Computed values

Within PBEsol, Nb4GeC2Sb (P-6m2) (remark: without LO-TO splitting) is found to have an ω_max(Γ) of 631 cm⁻¹. FeCo2Pt5Ni2 (P2/m, No. 10) was studied in PET-OMat-S (machine-learned potential) (remark: without LO-TO splitting), where its ω_max(Γ) equals 252 cm⁻¹. Within SevenNet-0 (machine-learned potential), Fe2Pt4Pd3 (C2/m, No. 12) (remark: without LO-TO splitting) is found to have an ω_max(Γ) of 186 cm⁻¹. Within PET-OMat-S (machine-learned potential), Ca3Mg2Ga (Cmmm, No. 65) (remark: without LO-TO splitting) is found to have an ω_max(Γ) of 223 cm⁻¹. Within PBEsol, Hf3Pd2NiGaAl2 (Amm2, No. 38) (remark: without LO-TO splitting) is found to have an ω_max(Γ) of 305 cm⁻¹. CaPS3 (R-3, No. 148) was studied in PET-MAD-S 1.6+D3(BJ) (machine-learned potential) (remark: without LO-TO splitting), where its ω_max(Γ) equals 558 cm⁻¹. Within r2SCAN, Ag2Cu3In (Cm, No. 8) (remark: doubtful: it relaxed to a cell whose proportions differ from the given one's by over 8%; without LO-TO splitting) is found to have an ω_max(Γ) of 212 cm⁻¹. TiMn2Ga3 (Cmmm) was studied in PBEsol (remark: without LO-TO splitting), where its ω_max(Γ) equals 323 cm⁻¹. Within rVV10, Mo4ReS8Se2 (Cm, No. 8) (remark: without LO-TO splitting) is found to have an ω_max(Γ) of 405 cm⁻¹. CoAu3Al6 (P3m1, No. 156) was studied in EAM (force field) (remark: without LO-TO splitting), where its ω_max(Γ) equals 276 cm⁻¹. Within PET-OMat-S (machine-learned potential), Hf2ZrNi (P4/mmm, No. 123) (remark: without LO-TO splitting) is found to have an ω_max(Γ) of 170 cm⁻¹. Within PBEsol, InMnF3 (Ama2) (remark: not the ground state; doubtful: it relaxed to a cell whose proportions differ from the given one's by over 8%; without LO-TO splitting) is found to have an ω_max(Γ) of 430 cm⁻¹.